DFT results

We ran LAK ΔSCF on r2SCAN geometries on an In atom (neighbours O at 2.24, 2.24, 2.26, 2.28, 2.31 and 2.36 Å; H at 1.91 Å; nearest metal Ga at 3.33 Å; 1.91 Å from the defect) at an O vacancy holding one H (charge +1; as H on metal; the missing O was bonded to 4 In; nearest metals In at 2.0 Å, In at 2.3 Å, In at 2.4 Å, In at 2.5 Å and In at 3.3 Å) in amorphous InGaO_x (In/Ga = 2/1) (remark: not checked against measurements; a learned potential made the glass; includes a lasting rearrangement of the glass; without the cell's charged background, about 0.2 eV higher per unit of positive charge) and found that its core-level In 3d binding-energy shift (relative to its element's mean in the defect-free film) is 0.35 eV.